crystal	space group	system	method	remark	result
orthorhombic ordered Ta0.5Nb0.5As	Imm2	+2.4% biaxial strain in the (001) plane, other dimensions held	PET-OMat-S (machine-learned potential)	-	minimum optical phonon frequency ω_min at the Γ point (imaginary modes negative) 124.5 cm^-1
CrGe2	P6222	-	PBEsol	doubtful: the gap is so narrow that the bands may be inverted	orientationally averaged effective hole mass (harmonic average) 1.127 mₑ
KBe2BO3H2	R32	-	SevenNet-l3i5 (machine-learned potential)	doubtful: it relaxed to a cell whose proportions differ from the given one's by over 8%	Voigt–Reuss–Hill shear modulus 35.82 GPa; E_Hill 89.06 GPa; elastic stiffness constant C11 210.8 GPa; elastic stiffness constant C12 65.15 GPa; elastic stiffness constant C13 20.00 GPa; elastic stiffness constant C33 44.66 GPa
MgNa2SnSe4	I-4	-	PBEsol+SOC	-	E_f -0.9 eV/atom
monoclinic C7H3F2As	P21/m	-	r2SCAN+D4	-	me* 2.86 mₑ
hexagonal CuIn6Sb2	P-62m	P-62m order with 42% unlike pairs	r2SCAN	-	mass per unit volume 6.956 g/cm3; mean nearest-neighbour (NN) spacing 2.940 Å; lattice parameter a 7.845 Å; cell parameter along the c axis 8.922 Å
hexagonal Rh3Ni	P63/mmc	-	r2SCAN-L	-	average DOS within approximately ±0.2 eV of the Fermi level 1.188 states/eV per atom; degree of spin polarisation around EF -28.11 %; largest atomic spin magnetic moment 0.919 μ_B
orthorhombic SrLi2Ag	Cmcm	-	PBEsol	without LO-TO splitting	highest Γ-point phonon frequency 317 cm^-1
Pb3Mg2S5	I4/mmm	on the lattice of Pb3Cd2S5	HISS+SOC	-	calculated direct gap Eg,dir 0.856 eV
tetragonal ordered TiAuAl0.5Ga0.5	P-4m2	-	PET-OMat-S (machine-learned potential)	-	elastic stiffness constant C44 66.96 GPa; Poisson's ratio (Voigt–Reuss–Hill average) 0.298; longitudinal wave velocity of the polycrystalline aggregate 4.647 km s⁻¹; polycrystalline shear wave velocity 2.494 km s⁻¹; elastic Debye temperature θD 311.2 K
K2Li4SbAs	Pmm2	+0.75% biaxial strain in the (001) plane	PBEsol	-	photon energy at which the absorption coefficient reaches 10 μm⁻¹ 2.101 eV; power reflection coefficient at 589 nm 32.54 %; refractive index at 589 nm 3.588; imaginary refractive index (589 nm) 0.475; refractive index at 193 nm 0.803; imaginary refractive index (193 nm) 1.453
Sr2PdCoSi2	P-4m2	-	r2SCAN	-	total magnetic moment per atom 0.1 μB per atom